DFT results

| formula | symmetry | functional | remark | hole effective mass (harmonic mean over directions) [mₑ] |
|---|---|---|---|---|
| Ba2ZrHfO6 | P4/mmm | PBEsol | doubtful | 1.157 |
| Zr2PbSrO6 | Pmm2, no. 25 | LDA | doubtful | 2.177 |